DFT results

Formula & Space group & Functional & Enthalpy of formation [eV per atom] \\
\hline
MgPd2In & Fm-3m, #225 & HSE06 & -0.85 \\